Simulation summary

crystal; symmetry; system; method; ionisation energy I at the semilocal level [eV]; depth of the conduction band minimum below the vacuum level in semilocal DFT [eV]
barium tellurite (BaTeO3); P21/m; (001) face; r2SCAN+rVV10; 5.23; 2.34
I1 Nb1 O6 (0001); P312; -; r2SCAN+rVV10; 9.98; 8.03
Cu4TiS4 (copper titanium sulfide); P-43m; (100) face; r2SCAN+rVV10; 5.17; 3.56
Bi2 Cl5 O2 Y1 (010); Cmcm; -; r2SCAN+rVV10; 8.95; 6.17